crystal; symmetry; system; functional; remark; result
otherwise clean Ge(001)-2×1; -; "reaction Ga(C2H5)2* → GaC2H5* + H* + C2H4(g) (β-hydride elimination; the group's β H atom goes to a surface Ge atom that is three or more bonds from its site) at the two atoms of one dimer (Ge-Ga(C2H5)2 and Ge-H), 2.56 nm² cell"; transition-state theory on r²SCAN+rVV10; "not checked against measurements; the surface rearranged as it relaxed"; "log10 k (k in s⁻¹) at 300 °C 6.4; log10 k (k in s⁻¹) at 400 °C 7.3; log10 k (k in s⁻¹) at 500 °C 8.0"
excess Cd atom in non-crystalline Si3N4; -; net charge +1, Fermi energy at midgap, cell average over ground-state sites; DD-PBE0 on r²SCAN geometries; "not checked against measurements; a learned potential made the glass; the guest binds to a flaw of the glass in some cells; charge or spin leaves the guest in some cells"; formation energy with μ_Cd set to the energy of an isolated Cd atom 0.98 eV
excess Be atom in non-crystalline Ru72B28; -; geometry-optimized from the largest cavities, site average; RPBE on r²SCAN geometries; "the same calculation in r2SCAN missed its lab check; a learned potential made the glass; single hops understate the barrier to diffusion"; energy barrier of the most facile single hop 1.16 eV
gaseous SiH3(OMe); -; name: methoxysilane; binary-encounter-Bethe (BEB) theory on G0W0 levels//ωB97X-D3(BJ); not checked against measurements; E(σ_max) for electron-impact ionization 74 eV
clean W(110); -; Sn atom (bonded to 4 N, and to 3 W of the surface) of intact adsorbed Sn(NMe2)4, adsorbed at an areal density of 0.88/nm²; PBEsol ΔSCF on r²SCAN+rVV10 geometries; "its lab check passed, but had no case like this; its calibration, in a metal, may not carry over; at best metastable, as a reacted form is lower"; Sn 3d5/2 binding energy (referenced to the Fermi level, calibrated to one measured line) 485.39 eV
Co; Fm-3m; free-standing 2.94 nm thick (100) film, 17 atomic layers, 300 K, current along [001]; DFT (PBEsol); "not checked against measurements; a lower magnetic state may have been missed"; "ballistic conductance normalised to width 57.3 G₀/nm; Sharvin conductance per unit area 1.51 ×10¹⁵ S/m²; area-normalized ballistic conductance relative to bulk 0.866; (σ/τ)/(σ/τ)_bulk at equal constant τ 0.837; relative contribution of the majority spin channel to the total ballistic conductance 32 %"
α-gallia; -; B on the Ga site (BGa), q = +4, B displaced from the lattice site after relaxation; DFT (r2SCAN); -; "closest B···O contact distance among O atoms adjacent to B or to its site before relaxation 1.39 Å; 2nd shortest B–O distance, counting neighbors of B and of its unrelaxed position 1.45 Å; boron–oxygen separation (3rd closest O atom neighbouring B or its initial position) 1.46 Å; 4th shortest B···O contact distance among O atoms adjacent to B or to its initial position 1.66 Å; closest B···Ga contact distance among Ga atoms adjacent to B or to its site before relaxation 2.42 Å; 5th shortest B···O contact distance among O atoms adjacent to B or to its initial position 2.47 Å"
alpha-aluminium oxide; -; complex of Mg on the Al site and Hf on the Al site (MgAl–HfAl), charge -1, spin 1/2, about C3 symmetry, nucleus: O with 2 Al at 1.82 Å, 1 Mg at 2.13 Å and 1 Hf at 2.14 Å, 2.14 Å from the atom with the most spin, mean of 3 alike; DD-PBE0 on HSE06 geometries; -; "¹⁷O A_iso -8.17 MHz; ¹⁷O anisotropic HFCC A_aniso (A∥ = A_iso + 2A_aniso) -2.68 MHz; ¹⁷O nuclear quadrupole coupling e²Qq/h -2.89 MHz; Voronoi spin population of the atom 0.029 electrons"
Pd2Al3; P-3m1; D513 structure, in tension along [2-1-10], other stresses relaxed; RPBE; "not checked against measurements; in r2SCAN an instability sets in before the peak"; critical engineering strain ε_c at peak tensile stress 20 %
cubic boron nitride; -; B antisite on the N site (BN), μ_tot(q = 0) = 2 μB, μ_tot(q = -1) = 1 μB; HSE06 + one-dimensional multiphonon theory; "the spin is unsure; from an extrapolated curve; other routes probably dominate; such values missed their lab check badly, and real capture can be far faster"; "σ_p (direct multiphonon, 300 K, q = -1) 3.5e-18 cm²; σ_p (direct multiphonon, 150 K, q = -1) 6.5e-18 cm²; σ_p (direct multiphonon, 450 K, q = -1) 3.2e-18 cm²; direct multiphonon rate coefficient for hole capture at T = 300 K into the defect with initial charge q = -1 4.1e-11 cm³/s; activation energy of the hole capture cross section near 300 K for charge state -1 -0.02 eV"
hydroxylated m-HfO2(001) with 7.6 bridging OH per nm²; -; "reaction O-H* + O-Ta(NtBu)(NEt2)2* → (O)2Ta(NtBu)(NEt2)* + HNEt2 (later ligand exchange; following O-H* + Ta(NtBu)(NEt2)3 → O-Ta(NtBu)(NEt2)2* + HNEt2; the grafted Ta is bonded to two O and one OH of the surface), 1.06 nm² supercell"; r²SCAN+rVV10; this method missed its lab check on barriers; "E_a 1.18 eV; E(TS) − E(adsorbed products) 1.17 eV"
reaction CoCp(CO)2* → Co(CO)2* + (Cp)* on Si-terminated CoSi2(111) precovered with 8.1 H per nm²; -; surface cell area 1.49 nm²; harmonic transition-state theory on optB88-vdW//rev-vdW-DF2; "the same calculation in rev-vdW-DF2 missed its lab check on clean surfaces' barriers; the layer has a lower arrangement that the search missed; DFT didn't follow the whole path; may be too fast, as any rise to the separated fragments isn't counted"; "200 °C forward rate constant, log10(k/s⁻¹) 5.9; 300 °C forward rate constant, log10(k/s⁻¹) 7.2; 400 °C forward rate constant, log10(k/s⁻¹) 8.0; log10 of the reactive uptake coefficient at 300 °C, excluding site blocking by the layer 0.0"
Hf-doped Zn2SnO4 (P4122) with 3.12% of the Zn sites substituted (7.7×10²⁰ cm⁻³); -; neutral dopant in a periodic supercell, site coordinated by 6 O, undoped r2SCAN lattice parameters, without SOC; DFT (r2SCAN); not checked against measurements; "E_V(doped) − E_V(undoped) with the host cores aligned -0.015 eV; Bloch character retained by the valence band edge 86 %; percentage contribution of hafnium to the valence band maximum (VBM) 0.0 %; conduction-band shift ΔE_c relative to the undoped crystal, aligned at the host cores -0.057 eV; unfolded spectral weight of the conduction band minimum 99 %; atom-projected weight of Hf at the conduction band edge E_C 0.7 %"
a perfect crystal of hcp Ru; -; pulled normal to (10-11) at 0 K with the lateral lattice held and no shear, in its smallest cell, which allows no slip; DFT (r2SCAN); not checked against measurements; highest normal stress reached in ideal tensile deformation 47.4 GPa
(001)-oriented monoclinic HfO2 on amorphous SiO2; -; "Hf atom (bonded to 6 O at 1.92 to 2.35 Å; 3.4 Å from the defect's centre; 1.2 Å into the monoclinic HfO2 from the interface) at an O vacancy (charge 0; 3.4 Å into the monoclinic HfO2 from the interface) in a stack"; hybrid DFT (HSE06); one small model of the interface; ground-state intrinsic atomic orbital (IAO) charge on the hafnium atom 1.55 e
magnesia; -; complex of an O monovacancy and Na on the Mg site (VO–NaMg), charge 0, spin 1/2, about C4v symmetry, nucleus: O with 6 Mg at 2.09 to 2.11 Å, 4.66 Å from the atom with the most spin, mean of 4 alike; hybrid DFT (HSE06); -; "oxygen-17 hyperfine interaction tensor eigenvalue closest to zero -1.11 MHz; ¹⁷O principal hyperfine coupling constant (middle by magnitude) -1.13 MHz; oxygen-17 hyperfine interaction tensor eigenvalue farthest from zero -1.55 MHz; core-polarization contribution to the ¹⁷O isotropic hyperfine coupling constant 0.05 MHz"
wurtzite AlN; P63mc; Mg on Al's site next to Ti on Al's site, charge +1, spin 1/2, about Cs symmetry, nucleus: Al with 4 N at 1.89 Å, 2.87 Å from the atom with the most spin; hybrid DFT (HSE06); -; "²⁷Al C_Q 1.08 MHz; EFG asymmetry parameter η 0.02; Voronoi spin population of the atom -0.005 electrons; net s-electron spin within the atom's projector augmented-wave sphere 0.001 electrons; local p-channel spin population (PAW-sphere projection) -0.002 electrons; d-projected spin magnetization within the atom's PAW sphere -0.001 electrons"
the transition state of the gas-phase silylation Rh(acac)(cod) + SiH2Cl2 → Rh(SiHCl2)(cod) + Hacac; -; "singlet path, step 2 of 2; Hacac: acetylacetone (enol), acac: acetylacetonate, cod: 1,5-cyclooctadiene"; ωB97X-D3(BJ); -; "rhodium–oxygen distance for the bond that the reaction cleaves 2.01 Å; Mayer bond order of the Rh–O bond broken in the reaction 0.46; hydrogen–silicon distance for the bond that the reaction cleaves 2.36 Å; Mayer bond order of the H–Si bond broken in the reaction 0.10; r_Rh–Si (bond formed during the reaction) 2.24 Å; MBO(Rh–Si) for the bond formed during the reaction 0.94"
(0001) face of beta-Si3N4 carrying 6.0 NH2 sites and 6.0 NH sites per nm²; -; band of the C-H stretch of CH bonded to two C and Ru (5 modes per cell) at the reacting site after the step N-H* + RuCp2 → N-Ru(C5H5)* + CpH, cell area 1.5 nm²; HSE06-D3(BJ); "such values missed their lab check in r2SCAN+rVV10; the product may have lower forms"; intensity-weighted centroid of the harmonic frequencies 3237 1/cm
hydroxylated α-cristobalite SiO2(101) (single silanols, 4.9 OH/nm²); -; "reaction O-Ge(OMe)3* + H2O → O-Ge(OH)(OMe)2* + MeOH (co-reactant's ligand exchange; following O-H* + Ge(OMe)4 → O-Ge(OMe)3* + MeOH; the grafted Ge is bonded to one O of the surface), 1.63 nm² supercell"; transition-state theory on RPBE//r²SCAN+rVV10; "r2SCAN+rVV10 missed its lab check on barriers; a higher saddle may lie on the way; this method's largest rise lies between other states"; "log10 k for the surface reaction of the adsorbed reactant (k in s⁻¹, 300 °C) 5.6; log10 k for the surface reaction of the adsorbed reactant (k in s⁻¹, 400 °C) 6.7"
bare anatase TiO2(101); -; ligand transfer O* + MoF6 → O-MoF5* + F*, which hands F to a top Ti atom (originally bonded to 5 O), 1.55 nm² cell; transition-state theory on rev-vdW-DF2//r²SCAN+rVV10; "not checked against measurements; a barrierless path may exist; a lower path may exist"; "log10 of the gas-surface reaction rate per open site in s⁻¹ at 1 Torr and 150 °C, gas phase as the initial state 1.1; log10 of the gas-surface reaction rate per open site in s⁻¹ at 1 Torr and 250 °C, gas phase as the initial state 1.2; log10 of the gas-surface reaction rate per open site in s⁻¹ at 1 Torr and 350 °C, gas phase as the initial state 1.2; log10 k (k in s⁻¹) at 150 °C, starting from the adsorbed state 8.2; log10 k (k in s⁻¹) at 250 °C, starting from the adsorbed state 8.9; log10 k (k in s⁻¹) at 350 °C, starting from the adsorbed state 9.4"
zinc(II) oxide; -; Pt interstitial (Pt_i); DD-RSH-CAM; "a further charge may be stable; a lower state may be missing; this method missed its lab check"; "highest thermodynamically stable charge state 4 e; lowest stable charge state 0.00 e"
interstitial H in amorphous In-Sn-Zn oxide (In:Sn:Zn = 4:1:1); -; -; HISS; "a learned potential made the glass; the activation energy is too high, to judge by measurements on In-Ga-Zn oxides"; inter-sample standard deviation of the long-range activation barrier for migration from the deepest site, charge state +1 0.24 eV
Si at the Σ13 (431)[-111] symmetric tilt grain boundary in fcc Cu; -; substituting for Cu, 3.07 solute atoms per nm²; PBEsol + Landauer transport; "the same calculation in r2SCAN missed its lab check on pure metals' clean boundaries; may not be converged"; "added area-specific resistance vs. the undoped boundary 0.147 fΩ m²; ASR (area-specific resistance) 0.288 fΩ m²; mean electron reflectance 25.0 %; areal Landauer conductance 0.8673 ×10¹⁵ S/m²"
adsorbed Pb monomer on graphene; -; -; r²SCAN+rVV10; -; "minimum adatom–C distance at the TS of the lowest-barrier hop 2.94 Å; elevation above the unadsorbed surface's outermost atom at the activated state of the easiest hop 2.90 Å; Bader charge at the transition state of the lowest-barrier hop 0.14 e; absolute Hirshfeld spin moment of the adatom at the saddle point of the easiest hop 1.61 μ_B"
rutile germanium oxide; No. 136; Nb on the Ge site (NbGe), μ_tot(q = +1) = 0 μB, μ_tot(q = 0) = 1 μB; DD-r²SCAN + one-dimensional multiphonon theory with HSE06 coupling; "other routes probably dominate; such values missed their lab check badly, and real capture can be far faster"; direct NMP electron capture cross section, 300 K, charge state +1 1.3e-16 cm²
gaseous SiOI2; -; name: diiodooxosilicon; binary-encounter-Bethe (BEB) theory on G0W0 levels//ωB97X-D3(BJ); not checked against measurements; "Maxwellian-averaged ionization rate coefficient at an electron temperature of 2 eV 4.5e-16 m³/s; Maxwellian-averaged ionization rate coefficient at an electron temperature of 3 eV 3.8e-15 m³/s; Maxwellian-averaged ionization rate coefficient at an electron temperature of 5 eV 2.4e-14 m³/s; Maxwellian-averaged ionization rate coefficient at an electron temperature of 10 eV 1.1e-13 m³/s"
hydroxylated monoclinic ZrO2(001), with 7.5 bridging OH per nm², after replacing 0.9 OH per nm² by Br; -; 1.07 nm² cell; r²SCAN+rVV10; -; "mean Bader charge of added Br bonded to 2 Zr -0.66 e; mean Br-Zr bond length for added Br bonded to 2 Zr 2.858 Å"
scandium and phosphorus co-doped tetragonal-phase Hf0.5Zr0.5O2 (P42/nmc), at 9.38% and 9.38% of cation sites, respectively; -; zero stress, one Hf13Zr13Sc3P3O64 special quasirandom structure (SQS); r²SCAN+rVV10; the tetragonal cell is distorted, and is tetragonal only on average; "average Bader charge of Sc 2.14 e; average Bader charge of Hf 2.73 e; average Bader charge of Zr 2.69 e; average Bader charge of P 3.87 e; average Bader charge of O -1.38 e"
elementary step RhCl(PF3)2* + Al* → Rh(PF3)2* + AlCl* on Rh(100); -; -; harmonic transition-state theory on rev-vdW-DF2; "this method missed its lab check on barriers; a bond is so stretched that an adsorbate may be little more than its pieces; the barrier may be far too high, as the path may not begin at the reactant's lowest pose"; "log10 of the forward rate constant in s⁻¹ at 200 °C, per site at unit coverages 7.7; log10 of the forward rate constant in s⁻¹ at 300 °C, per site at unit coverages 8.5; log10 of the forward rate constant in s⁻¹ at 400 °C, per site at unit coverages 9.1"
rutile SnO2; P42/mnm; Ag on Sn's site, net spin 2 μB at charge -1 and 1 μB at charge -2; DD-r²SCAN; such values missed their lab check; "lattice relaxation energy in charge state -1, starting from the relaxed structure of charge state -2 0.88 eV; Huang–Rhys factor S for relaxation in charge state -1 from the geometry of charge state -2 15; accepting-mode phonon energy ħΩ for charge state -1, along the -1/-2 configuration coordinate 51 meV; lattice relaxation energy in charge state -2, starting from the relaxed structure of charge state -1 0.94 eV; Huang–Rhys factor S for relaxation in charge state -2 from the geometry of charge state -1 17; accepting-mode phonon energy ħΩ for charge state -2, along the -1/-2 configuration coordinate 49 meV"
zinc-blende GaP; F-43m; interstitial P, charge 0, Cs symmetry, local vibrational mode: the highest of 3 found about its light atoms, mainly a stretch of P-P; HSE06 at r²SCAN's lattice; -; ω_harm (64-site cell, 1 k-point) 558 1/cm